First-principles data

According to r2SCAN, PdAu2Sn4 (No. 166) (+3% uniaxial strain parallel to [0001]) has a volume per atom of 23 A^3/atom.